Relaxed structures from a DFT study of these cases:
- an O vacancy with added 2 H near the interface of SiO2 on the polar faces of 4H-SiC
- an O vacancy near the interface of SiO2 on the polar faces of 4H-SiC

They can include metastable forms and reference structures, such as a clean host or a free molecule. Learned potentials proposed many of the starting structures, and made any amorphous part.

A periodic cell (C91H10O62Si120, charge +2), relaxed in r2SCAN:
283
Lattice="11.0972 0 0 -0.4268 11.089 0 -0.8096 0.6209 25.9901" pbc="T T T"
C 4.063 4.648 0.492
C 4.953 1.646 0.617
C 3.166 7.635 0.611
C 10.858 0.132 0.737
C 7.967 1.057 0.731
C 1.893 2.394 0.746
C 0.969 5.316 0.715
C 6.157 6.875 0.685
C 8.271 9.054 0.66
C 2.326 10.575 0.741
C 10.018 3.064 0.77
C 7.036 3.903 0.772
C 9.182 6.085 0.802
C 0.183 8.302 0.794
C 5.316 9.826 0.756
Si 3.638 2.907 1.204
Si 2.754 5.863 1.153
Si 6.603 2.188 1.337
Si 5.739 5.141 1.276
Si 7.852 7.342 1.323
Si 4.878 8.094 1.309
Si 1.897 8.831 1.323
Si 9.981 9.518 1.344
Si 7.04 10.336 1.254
Si 4.045 11.056 1.332
Si 1.464 0.673 1.357
Si 0.608 3.59 1.364
Si 8.742 4.33 1.376
Si -0.226 6.598 1.423
Si 9.641 1.379 1.477
C 2.751 5.846 3.125
C 1.469 0.673 3.25
C 6.598 2.157 3.235
C 3.624 2.901 3.154
C 5.731 5.115 3.191
C 7.876 7.326 3.223
C 4.88 8.075 3.208
C 1.906 8.808 3.223
C 9.997 9.528 3.245
C 7.035 10.316 3.189
C 4.041 11.04 3.227
C 9.604 1.394 3.325
C 0.619 3.613 3.257
C 8.737 4.36 3.262
C -0.224 6.575 3.286
Si 6.173 0.434 3.85
Si 3.187 1.179 3.835
Si 5.312 3.389 3.832
Si 2.341 4.124 3.808
Si 7.44 5.599 3.843
Si 4.451 6.341 3.811
Si 1.495 7.073 3.838
Si 6.594 8.573 3.824
Si 3.608 9.31 3.845
Si 0.211 1.899 3.908
Si 8.3 2.636 3.883
Si 10.445 4.846 3.884
Si 9.581 7.809 3.872
Si 0.618 10.029 3.858
Si 8.728 10.758 3.886
C 2.336 4.115 5.742
C 4.458 6.332 5.736
C 6.595 8.558 5.744
C 6.172 0.418 5.761
C 3.183 1.165 5.754
C 0.198 1.893 5.8
C 8.297 2.629 5.784
C 5.313 3.375 5.751
C 10.438 4.843 5.783
C 7.444 5.589 5.757
C 1.487 7.065 5.752
C 9.583 7.804 5.773
C 3.609 9.298 5.753
C 0.62 10.024 5.767
C 8.725 10.758 5.786
Si 1.48 0.66 6.387
Si 9.579 1.398 6.395
Si 6.587 2.138 6.386
Si 3.611 2.882 6.374
Si 0.63 3.618 6.386
Si 8.725 4.354 6.38
Si 5.735 5.097 6.365
Si 2.76 5.835 6.368
Si -0.226 6.57 6.372
Si 7.87 7.317 6.366
Si 4.885 8.06 6.356
Si 1.907 8.791 6.37
Si 10.011 9.53 6.385
Si 7.016 10.275 6.387
Si 4.037 11.02 6.376
C 1.474 0.655 8.293
C 9.574 1.395 8.3
C 6.585 2.126 8.302
C 3.611 2.868 8.291
C 0.624 3.61 8.299
C 8.726 4.342 8.291
C 5.738 5.086 8.284
C 2.757 5.826 8.281
C -0.231 6.562 8.281
C 7.871 7.308 8.274
C 4.884 8.051 8.265
C 1.904 8.782 8.274
C 10.009 9.528 8.285
C 7.014 10.27 8.295
C 4.034 11.01 8.288
Si 7.871 0.902 8.933
Si 4.882 1.636 8.943
Si 1.908 2.38 8.912
Si 10.011 3.11 8.909
Si 7.017 3.844 8.9
Si 4.027 4.589 8.905
Si 1.055 5.333 8.904
Si 9.151 6.069 8.877
Si 6.156 6.821 8.882
Si 3.186 7.551 8.902
Si 0.195 8.291 8.884
Si 8.296 9.037 8.893
Si 5.306 9.77 8.911
Si 2.329 10.507 8.9
Si -0.667 11.255 8.91
C 1.911 2.376 10.832
C 7.014 3.828 10.833
C 4.022 4.581 10.826
C 1.054 5.322 10.83
C 9.144 6.051 10.801
C 6.154 6.814 10.79
C 3.187 7.544 10.82
C 0.19 8.28 10.784
C 8.295 9.032 10.801
C 5.303 9.762 10.825
C 2.321 10.499 10.794
C -0.675 11.255 10.814
C 7.874 0.897 10.858
C 4.882 1.627 10.888
C 10.014 3.098 10.857
Si 1.47 0.64 11.404
Si 0.637 3.591 11.431
Si 8.718 4.315 11.374
Si 5.73 5.084 11.365
Si -0.237 6.559 11.368
Si 7.86 7.309 11.358
Si 1.897 8.779 11.408
Si 10.013 9.519 11.395
Si 7.005 10.255 11.448
Si 9.574 1.374 11.507
Si 6.599 2.104 11.521
Si 3.604 2.87 11.501
Si 2.766 5.829 11.458
Si 4.886 8.048 11.459
Si 4.01 10.966 11.473
C 1.476 0.64 13.258
C 5.744 5.067 13.26
C -0.258 6.533 13.296
C 7.873 7.292 13.278
C 1.87 8.768 13.281
C 10.02 9.495 13.268
C 7.006 10.249 13.341
C 0.621 3.572 13.411
C 2.775 5.833 13.379
C 4.9 8.034 13.404
C 3.987 10.927 13.392
C 9.589 1.368 13.466
C 6.6 2.093 13.46
C 3.593 2.887 13.465
C 8.709 4.284 13.546
Si 7.438 5.577 13.61
Si 10.438 4.817 13.672
Si 1.451 7.07 13.916
Si 9.587 7.787 13.877
Si 0.62 10.009 13.887
Si 8.737 10.695 13.932
Si 6.108 0.344 13.999
Si 3.16 1.108 13.953
Si 0.232 1.804 14.005
Si 5.343 3.366 13.985
Si 4.511 6.306 13.957
Si 6.613 8.536 13.982
Si 3.529 9.173 14.044
Si 2.297 4.158 14.071
Si 8.293 2.506 14.288
H 1.218 7.131 15.351
O 9.484 7.866 15.502
O 0.686 10.177 15.527
O 2.985 0.997 15.585
O 0.497 1.636 15.641
O 5.521 3.684 15.581
O 4.797 6.171 15.571
O 6.958 8.524 15.6
O 3.289 8.806 15.638
O 8.758 10.441 15.553
O 5.544 11.343 15.612
O 1.997 4.403 15.673
H 8.055 1.104 16.142
Si 1.566 0.495 16.232
C 8.119 2.196 16.213
Si 8.451 8.963 16.162
H 7.086 2.521 16.357
Si 5.178 4.931 16.568
Si 2.377 5.051 17.135
O 2.369 6.661 17.073
Si 3.021 8.149 17.135
Si 4.95 11.283 17.117
H -0.23 1.984 17.197
H 3.659 10.63 17.212
O 3.882 4.549 17.432
O 5.163 1.715 17.652
O 6.299 5.236 17.671
O 8.685 9.02 17.721
O 4.477 8.039 17.815
O 1.277 11.45 17.818
O 5.961 10.29 17.934
O 10.371 1.756 17.992
Si 8.896 2.396 17.978
O 2.006 9.002 18.056
O 8.916 4.006 18.206
O 1.499 4.46 18.341
O 9.058 6.602 18.632
Si 5.505 8.915 18.703
Si 1.448 10.25 18.939
O 6.755 7.955 19.033
Si 8.369 8.022 18.958
Si 4.684 2.234 19.13
O 8.214 1.672 19.33
O 3.118 2.61 19.304
Si 6.021 5.017 19.31
Si 8.886 5.154 19.34
O 5.584 3.483 19.552
O 0.01 9.973 19.588
Si 1.954 3.653 19.704
H 5.003 5.934 19.81
O 5.021 0.971 20.054
O 7.436 5.196 20.062
O 4.767 9.356 20.055
O 2.471 10.588 20.161
O 0.655 2.884 20.279
O 8.951 8.636 20.307
O 10.03 4.896 20.433
Si 4.032 10.671 20.637
Si 10.018 9.759 20.77
Si 8.588 1.306 20.908
O 2.432 4.699 20.875
O 9.168 11.111 21.037
Si -0.47 3.604 21.219
O 9.424 2.575 21.511
O 1.026 6.762 21.744
O 7.264 1.033 21.862
O -0.314 9.106 22.051
Si 1.62 5.302 22.163
O 4.494 10.735 22.178
O 0.377 4.259 22.464
Si 0.15 7.712 22.73
Si 5.663 11.615 22.91
O 9.94 6.841 23.186
O 2.505 5.55 23.503
O 5.278 1.643 23.741
O 1.1 7.988 24.022
O 8.828 4.489 24.091
O 6.286 10.751 24.116
O 4.102 3.73 24.199
O 2.674 1.592 24.338
O 9.738 2.048 24.262
O 5.079 6.01 24.296
O 3.916 8.185 24.252
O 6.647 8.301 24.262
O 2.405 10.137 24.326
O 8.772 10.361 24.32
O 0.026 11.303 24.305
Si 9.582 5.911 24.454
Si 3.67 5.204 24.582
Si 4.125 2.225 24.698
Si 2.424 8.579 24.743
Si 5.311 7.535 24.801
Si 7.329 9.72 24.773
Si 9.648 11.654 24.849
Si 1.523 11.348 24.881
Si 8.796 3.142 25.022
O 7.444 2.163 25.325
O -0.101 5.7 25.273
O 8.534 6.789 25.344
H 1 3.026 25.639
H 4.481 10.458 25.649
H 6.256 4.51 25.667
H -0.645 8.869 25.688

A periodic cell (C91H10O62Si120, charge +1, net moment 1 μB), relaxed in r2SCAN:
283
Lattice="11.0972 0 0 -0.4268 11.089 0 -0.8096 0.6209 25.9901" pbc="T T T"
C 4.068 4.643 0.489
C 4.958 1.639 0.616
C 3.17 7.63 0.607
C 10.862 0.127 0.735
C 7.971 1.052 0.728
C 1.898 2.39 0.744
C 0.974 5.312 0.714
C 6.162 6.87 0.683
C 8.276 9.049 0.66
C 2.33 10.571 0.74
C 10.023 3.059 0.767
C 7.041 3.899 0.77
C 9.186 6.079 0.802
C 0.188 8.297 0.791
C 5.32 9.821 0.754
Si 3.642 2.902 1.206
Si 2.759 5.858 1.154
Si 6.608 2.183 1.338
Si 5.744 5.137 1.278
Si 7.857 7.337 1.325
Si 4.882 8.089 1.309
Si 1.901 8.826 1.323
Si 9.986 9.513 1.346
Si 7.044 10.331 1.256
Si 4.049 11.05 1.334
Si 1.469 0.669 1.358
Si 0.613 3.586 1.365
Si 8.746 4.326 1.377
Si -0.221 6.594 1.423
Si 9.645 1.374 1.477
C 2.756 5.842 3.122
C 1.474 0.669 3.247
C 6.603 2.153 3.232
C 3.63 2.897 3.15
C 5.736 5.111 3.189
C 7.881 7.322 3.221
C 4.885 8.071 3.205
C 1.911 8.804 3.22
C 10.002 9.524 3.242
C 7.041 10.312 3.186
C 4.046 11.035 3.224
C 9.609 1.391 3.321
C 0.624 3.61 3.254
C 8.743 4.356 3.259
C -0.219 6.571 3.283
Si 3.193 1.175 3.837
Si 5.318 3.386 3.834
Si 2.346 4.121 3.809
Si 7.445 5.595 3.846
Si 4.457 6.337 3.814
Si 1.5 7.069 3.84
Si 6.599 8.569 3.827
Si 3.614 9.305 3.847
Si 6.179 0.431 3.852
Si 0.216 1.895 3.909
Si 8.306 2.633 3.886
Si 10.45 4.842 3.886
Si 9.585 7.805 3.875
Si 0.623 10.025 3.86
Si 8.733 10.754 3.888
C 3.189 1.162 5.749
C 5.319 3.372 5.747
C 2.342 4.112 5.737
C 4.464 6.329 5.732
C 1.492 7.062 5.748
C 6.601 8.555 5.74
C 6.178 0.415 5.758
C 0.203 1.89 5.795
C 8.303 2.627 5.781
C 10.443 4.84 5.779
C 7.45 5.587 5.754
C 9.589 7.8 5.77
C 3.615 9.294 5.75
C 0.626 10.02 5.762
C 8.731 10.755 5.781
Si 1.486 0.657 6.388
Si 9.585 1.395 6.398
Si 6.593 2.137 6.39
Si 3.617 2.879 6.375
Si 0.635 3.616 6.388
Si 8.731 4.352 6.387
Si 5.742 5.094 6.371
Si 2.766 5.832 6.37
Si -0.221 6.567 6.377
Si 7.876 7.313 6.372
Si 4.891 8.056 6.361
Si 1.912 8.788 6.372
Si 10.016 9.526 6.388
Si 7.022 10.271 6.39
Si 4.043 11.017 6.378
C 1.481 0.652 8.286
C 9.581 1.393 8.293
C 6.592 2.127 8.298
C 3.617 2.866 8.283
C 0.629 3.609 8.291
C 8.732 4.341 8.286
C 5.745 5.084 8.279
C 2.763 5.824 8.274
C -0.226 6.56 8.278
C 7.877 7.305 8.27
C 4.892 8.047 8.262
C 1.91 8.78 8.271
C 10.015 9.525 8.279
C 7.02 10.267 8.289
C 4.041 11.007 8.283
Si 7.877 0.901 8.933
Si 4.89 1.635 8.941
Si 1.914 2.378 8.908
Si 10.015 3.11 8.917
Si 7.027 3.846 8.914
Si 4.035 4.588 8.908
Si 1.06 5.331 8.905
Si 9.154 6.065 8.893
Si 6.165 6.816 8.893
Si 3.193 7.548 8.903
Si 0.2 8.289 8.887
Si 8.302 9.033 8.899
Si 5.313 9.767 8.913
Si 2.337 10.505 8.9
Si -0.661 11.253 8.909
C 7.881 0.896 10.849
C 1.916 2.373 10.817
C 10.017 3.101 10.844
C 7.027 3.83 10.83
C 4.033 4.582 10.812
C 1.059 5.321 10.823
C 9.149 6.049 10.802
C 6.163 6.811 10.789
C 3.194 7.543 10.815
C 0.196 8.281 10.781
C 8.301 9.028 10.794
C 5.312 9.76 10.823
C 2.331 10.498 10.792
C -0.667 11.254 10.807
C 4.888 1.625 10.878
Si 1.478 0.64 11.397
Si 0.638 3.587 11.423
Si 8.722 4.322 11.438
Si 5.747 5.083 11.396
Si -0.238 6.558 11.369
Si 7.867 7.299 11.393
Si 1.904 8.777 11.405
Si 10.014 9.518 11.395
Si 7.018 10.253 11.444
Si 9.583 1.381 11.495
Si 6.607 2.113 11.51
Si 3.608 2.873 11.485
Si 2.774 5.823 11.451
Si 4.899 8.04 11.46
Si 4.023 10.966 11.474
C 5.746 5.066 13.248
C 1.485 0.639 13.252
C -0.256 6.537 13.291
C 7.877 7.298 13.266
C 1.879 8.768 13.277
C 10.026 9.504 13.268
C 7.014 10.255 13.333
C 6.603 2.102 13.441
C 3.592 2.882 13.433
C 0.633 3.571 13.398
C 2.776 5.833 13.366
C 4.91 8.029 13.402
C 4.004 10.929 13.4
C 9.598 1.371 13.454
C 8.72 4.287 13.458
Si 10.43 4.81 13.646
Si 3.171 1.115 13.937
Si 7.428 5.589 13.891
Si 4.523 6.288 13.945
Si 1.45 7.066 13.903
Si 9.572 7.79 13.867
Si 0.627 10.009 13.881
Si 8.739 10.707 13.933
Si 6.133 0.358 13.992
Si 0.239 1.808 13.989
Si 5.335 3.382 13.958
Si 6.637 8.529 13.97
Si 3.543 9.166 14.034
Si 2.307 4.155 14.051
Si 8.305 2.541 14.237
H 1.229 7.129 15.34
O 9.495 7.901 15.496
O 0.711 10.181 15.523
O 3 1.02 15.574
O 0.502 1.629 15.632
O 5.41 3.635 15.572
O 4.765 6.163 15.573
O 6.957 8.554 15.6
O 3.3 8.803 15.631
O 8.747 10.48 15.56
O 5.623 11.399 15.618
O 2.036 4.392 15.663
Si 1.59 0.503 16.218
H 7.074 2.208 16.242
C 8.079 2.622 16.186
Si 8.452 8.99 16.15
H 7.889 3.699 16.285
Si 5.175 4.911 16.542
H -0.445 1.632 17.013
Si 2.392 5.054 17.121
O 2.358 6.664 17.071
Si 3.028 8.143 17.119
H 3.689 10.617 17.139
Si 4.977 11.279 17.096
O 3.895 4.58 17.465
O 6.322 5.173 17.644
O 5.162 1.692 17.672
O 8.693 9.005 17.714
O 4.478 8.031 17.815
O 1.296 11.453 17.809
O 10.23 1.498 17.874
O 5.967 10.282 17.934
Si 8.873 2.347 17.968
O 2.019 9.002 18.046
O 9.096 3.924 18.332
O 1.498 4.468 18.323
O 9.06 6.567 18.637
Si 5.514 8.903 18.694
Si 8.377 7.999 18.937
Si 1.458 10.248 18.922
O 6.762 7.94 19.026
Si 4.664 2.221 19.135
O 8.169 1.659 19.336
O 3.092 2.588 19.295
Si 6.022 4.991 19.278
Si 8.915 5.131 19.379
O 5.548 3.477 19.567
O 0.019 9.973 19.578
Si 1.936 3.649 19.677
H 5.032 5.941 19.771
O 7.438 5.142 20.039
O 5.004 0.976 20.083
O 4.783 9.351 20.052
O 0.608 2.906 20.232
O 2.476 10.57 20.156
O 8.966 8.613 20.289
O 10.009 4.947 20.543
Si 4.035 10.657 20.635
Si 10.021 9.746 20.749
Si 8.577 1.29 20.899
O 2.424 4.674 20.866
O 9.161 11.094 21.022
Si -0.481 3.604 21.23
O 9.42 2.559 21.502
O 1.028 6.734 21.748
O 7.265 1.014 21.87
O -0.308 9.091 22.033
Si 1.626 5.274 22.162
O 4.497 10.707 22.181
O 0.402 4.212 22.478
Si 0.156 7.7 22.72
Si 5.66 11.596 22.91
O 9.944 6.838 23.188
O 2.516 5.531 23.497
O 5.273 1.625 23.738
O 1.11 7.984 24.009
O 8.836 4.483 24.088
O 6.285 10.743 24.123
O 4.121 3.723 24.202
O 3.921 8.182 24.25
O 2.674 1.591 24.339
O 9.743 2.043 24.261
O 5.084 6.007 24.294
O 6.652 8.294 24.26
O 2.409 10.134 24.325
O 8.774 10.358 24.317
O 0.03 11.296 24.304
Si 9.587 5.907 24.454
Si 3.678 5.195 24.582
Si 4.129 2.217 24.7
Si 2.429 8.575 24.74
Si 5.315 7.531 24.801
Si 7.333 9.714 24.775
Si 9.651 11.648 24.849
Si 1.526 11.344 24.883
Si 8.801 3.137 25.021
O 7.447 2.16 25.321
O -0.096 5.698 25.271
O 8.536 6.781 25.342
H 1.004 3.022 25.638
H 4.486 10.454 25.648
H 6.262 4.505 25.665
H -0.641 8.864 25.685

A periodic cell (C91H10O62Si120), relaxed in r2SCAN:
283
Lattice="11.0972 0 0 -0.4268 11.089 0 -0.8096 0.6209 25.9901" pbc="T T T"
C 4.059 4.637 0.5
C 4.93 1.635 0.638
C 3.166 7.625 0.619
C 7.958 1.042 0.727
C 0.969 5.302 0.72
C 6.155 6.864 0.693
C 8.272 9.03 0.689
C 2.315 10.56 0.749
C 10.848 0.113 0.751
C 1.883 2.382 0.751
C 10.011 3.052 0.776
C 7.03 3.89 0.77
C 9.18 6.068 0.807
C 0.179 8.289 0.794
C 5.301 9.816 0.772
Si 3.623 2.899 1.226
Si 2.751 5.853 1.164
Si 6.593 2.175 1.339
Si 5.736 5.13 1.287
Si 7.85 7.323 1.342
Si 4.874 8.085 1.324
Si 1.892 8.818 1.334
Si 7.03 10.322 1.262
Si 1.456 0.661 1.37
Si 0.603 3.579 1.374
Si 8.735 4.317 1.382
Si -0.229 6.585 1.427
Si 9.979 9.5 1.366
Si 4.031 11.043 1.352
Si 9.631 1.365 1.485
C 2.747 5.842 3.12
C 6.591 2.149 3.228
C 3.617 2.897 3.156
C 5.726 5.11 3.189
C 7.872 7.318 3.226
C 4.874 8.071 3.209
C 1.902 8.803 3.224
C 9.996 9.52 3.25
C 7.031 10.31 3.184
C 4.032 11.034 3.233
C 1.465 0.667 3.252
C 9.599 1.386 3.322
C 0.616 3.607 3.255
C 8.733 4.354 3.255
C -0.225 6.57 3.282
Si 3.182 1.176 3.849
Si 5.307 3.385 3.836
Si 2.338 4.124 3.815
Si 7.435 5.593 3.848
Si 4.445 6.339 3.817
Si 1.493 7.07 3.845
Si 6.588 8.569 3.83
Si 6.168 0.427 3.854
Si 0.207 1.893 3.913
Si 8.295 2.63 3.883
Si 10.442 4.842 3.885
Si 9.578 7.803 3.881
Si 3.603 9.305 3.858
Si 0.615 10.024 3.872
Si 8.723 10.749 3.891
C 6.166 0.414 5.749
C 5.31 3.377 5.739
C 2.34 4.122 5.729
C 7.439 5.593 5.741
C 4.45 6.34 5.724
C 1.49 7.07 5.743
C 6.586 8.562 5.732
C 3.181 1.169 5.755
C 0.198 1.894 5.79
C 8.293 2.628 5.765
C 10.44 4.846 5.765
C 9.581 7.804 5.765
C 3.604 9.3 5.755
C 0.618 10.026 5.769
C 8.72 10.752 5.773
Si 1.478 0.665 6.4
Si 9.575 1.392 6.383
Si 6.582 2.134 6.375
Si 3.61 2.889 6.383
Si 0.636 3.626 6.378
Si 8.724 4.358 6.37
Si 5.726 5.108 6.358
Si 2.759 5.841 6.379
Si -0.22 6.575 6.369
Si 7.861 7.324 6.36
Si 4.881 8.064 6.369
Si 1.904 8.795 6.387
Si 10.007 9.528 6.395
Si 7.011 10.274 6.393
Si 4.034 11.022 6.387
C 8.727 4.355 8.248
C 5.723 5.108 8.243
C -0.217 6.578 8.247
C 7.859 7.33 8.238
C 1.476 0.666 8.291
C 9.573 1.388 8.257
C 6.577 2.123 8.259
C 3.611 2.882 8.285
C 0.641 3.626 8.258
C 2.755 5.838 8.279
C 4.883 8.061 8.266
C 1.903 8.794 8.28
C 10.007 9.532 8.281
C 7.01 10.276 8.287
C 4.031 11.017 8.286
Si 6.988 3.855 8.84
Si 9.158 6.111 8.83
Si 7.87 0.914 8.916
Si 4.879 1.646 8.941
Si 1.906 2.398 8.925
Si 10.035 3.104 8.852
Si 4.03 4.606 8.919
Si 1.049 5.344 8.914
Si 6.161 6.828 8.891
Si 3.185 7.561 8.919
Si 0.193 8.297 8.903
Si 8.292 9.043 8.906
Si 5.304 9.78 8.926
Si 2.329 10.519 8.919
Si -0.668 11.263 8.909
C 10.046 3.092 10.714
C 6.979 3.843 10.693
C 9.156 6.115 10.681
C 7.873 0.918 10.827
C 1.903 2.406 10.831
C 4.034 4.606 10.827
C 1.047 5.34 10.827
C 6.163 6.825 10.789
C 3.188 7.561 10.827
C 0.187 8.291 10.794
C 8.291 9.042 10.804
C 5.304 9.778 10.835
C 2.325 10.519 10.812
C -0.672 11.27 10.801
C 4.876 1.642 10.874
Si 8.727 4.35 11.111
Si 1.467 0.671 11.412
Si 5.767 5.088 11.398
Si -0.264 6.558 11.407
Si 7.877 7.295 11.399
Si 1.89 8.792 11.424
Si 10.009 9.538 11.405
Si 7.015 10.276 11.45
Si 9.582 1.422 11.455
Si 6.601 2.157 11.458
Si 3.598 2.897 11.501
Si 0.599 3.618 11.462
Si 2.761 5.838 11.467
Si 4.898 8.051 11.472
Si 4.019 10.99 11.497
C 8.733 4.334 12.836
C 1.471 0.673 13.27
C 5.811 5.074 13.28
C -0.295 6.529 13.312
C 7.894 7.267 13.299
C 1.867 8.784 13.297
C 10.013 9.555 13.276
C 7.015 10.277 13.34
C 9.578 1.449 13.431
C 6.615 2.167 13.391
C 0.56 3.62 13.417
C 2.779 5.85 13.38
C 4.916 8.04 13.415
C 4.013 10.967 13.441
C 3.582 2.916 13.457
Si 7.63 5.433 13.812
Si 8.349 2.873 13.89
Si 10.189 4.787 13.864
Si 1.41 7.061 13.913
Si 9.588 7.814 13.87
Si 0.616 10.04 13.892
Si 8.726 10.776 13.937
Si 6.171 0.425 13.996
Si 3.152 1.151 13.962
Si 0.216 1.869 13.996
Si 5.346 3.405 13.969
Si 4.553 6.285 13.953
Si 6.655 8.524 13.975
Si 3.542 9.178 14.044
Si 2.246 4.181 14.052
C 8.714 4.401 15.162
H 1.238 7.128 15.359
O 9.517 7.957 15.501
O 0.696 10.213 15.538
O 6.142 0.485 15.629
O 2.934 1.087 15.599
O 5.513 3.61 15.598
O 4.8 6.137 15.585
O 6.969 8.581 15.611
O 3.298 8.8 15.64
O 8.739 10.53 15.568
O 0.405 1.647 15.658
O 2.009 4.426 15.675
Si 8.468 9.03 16.147
Si 1.521 0.553 16.23
H 8.698 4.446 16.248
Si 5.192 4.878 16.551
H 10.346 1.698 17.042
H 3.751 10.632 16.979
Si 2.397 5.066 17.122
O 2.397 6.68 17.123
Si 3.035 8.172 17.133
Si 5.007 11.349 17.063
H 7.532 2.128 17.355
O 3.889 4.536 17.445
O 5.066 1.689 17.74
O 6.294 5.205 17.686
O 8.722 8.996 17.717
O 4.486 8.099 17.837
O 1.236 11.49 17.827
O 9.946 1.478 17.896
O 5.981 10.351 17.928
O 2.023 9.044 18.057
Si 8.603 2.237 18.345
O 1.502 4.494 18.341
O 8.883 3.84 18.535
O 9.016 6.537 18.717
Si 5.533 8.976 18.692
Si 1.463 10.292 18.931
O 6.771 8.004 19.042
Si 8.387 8.014 18.95
Si 4.621 2.247 19.194
O 3.041 2.578 19.348
Si 5.935 5.05 19.303
Si 8.79 5.129 19.502
O 5.492 3.525 19.596
O 0.044 10.023 19.645
O 8.128 1.526 19.733
Si 1.902 3.666 19.691
H 4.91 5.989 19.746
O 7.307 5.249 20.14
O 4.827 9.433 20.062
O 2.509 10.623 20.147
O 5.015 1.066 20.212
O 0.547 2.965 20.244
O 8.995 8.645 20.293
O 9.88 4.926 20.672
Si 4.057 10.709 20.67
Si 10.066 9.733 20.816
O 2.43 4.664 20.888
Si 8.639 1.218 21.233
Si -0.502 3.617 21.314
O 9.242 11.048 21.279
O 9.484 2.527 21.713
O 1.044 6.717 21.755
O -0.257 9.05 22.07
O 7.327 0.956 22.174
Si 1.649 5.269 22.183
O 4.496 10.688 22.23
O 0.424 4.224 22.525
Si 0.179 7.661 22.75
Si 5.617 11.541 23.052
O 9.955 6.813 23.199
O 2.534 5.547 23.511
O 5.223 1.589 23.827
O 1.127 7.94 24.041
O 8.833 4.467 24.094
O 4.087 3.707 24.214
O 9.767 2.037 24.306
O 5.085 5.99 24.311
O 3.93 8.177 24.262
O 6.67 8.255 24.271
O 2.393 10.121 24.331
O 8.71 10.378 24.323
O 6.167 10.667 24.284
O 0 11.239 24.324
O 2.62 1.585 24.359
Si 9.587 5.886 24.465
Si 3.676 5.187 24.605
Si 4.07 2.212 24.743
Si 5.318 7.516 24.815
Si 2.436 8.563 24.759
Si 7.312 9.679 24.823
Si 1.499 11.321 24.897
Si 9.632 11.63 24.875
Si 8.799 3.126 25.037
O 7.448 2.142 25.319
O -0.096 5.674 25.279
O 8.542 6.768 25.348
H 0.992 3.015 25.645
H 6.252 4.499 25.665
H -0.648 8.862 25.689
H 4.46 10.448 25.67
